Calculated properties

formula; case; method; remark; result
gas-phase DEA channel IrO2(OH)2 + e⁻ → IrO2(OH)⁻ + OH; -; r2SCAN-D4//ωB97X-D3(BJ); not checked against measurements; minimum energy thermochemically required for the reaction at 0 K -0.18 eV
(111) face of bare copper; ordered monolayer of the carboxylic acid C11H5F17O2 (R-COOH → RCOO* + ½ H2, R = 1H,1H,2H,2H-perfluorodecyl); r2SCAN+rVV10 on rev-vdW-DF2 geometries; "not checked against measurements; a small difference, which magnifies errors"; "reaction energy per additional molecule as coverage goes from 2.60 to 3.04 nm⁻² (negative if favourable) -2.6 eV; reaction energy per additional molecule as coverage goes from 3.04 to 3.64 nm⁻² (negative if favourable) -2.2 eV"
α-AlF3(01-12) at its fivefold-coordinated site; reaction Al* + 3 F* + HNMe2(g) → Al vacancy + AlF2(NMe2)(g) + HF(g) at a top Al atom (originally bonded to 5 F), 1.92 nm² slab cell; rev-vdW-DF2//r2SCAN+rVV10; r2SCAN+rVV10 missed its lab check on which materials etch; energy change of the overall reaction per etched atom 5.60 eV
amorphous SiO2 with 4.1 F per nm²; tricarbonyl(trimethylenemethane)ruthenium adsorbed, 1.45 nm² cell; r2SCAN+rVV10; "not checked against measurements; one patch of a glass that a learned potential made; the slab has a lower form"; molecular adsorption energy, E(surface + molecule) − E(surface) − E(molecule) -0.70 eV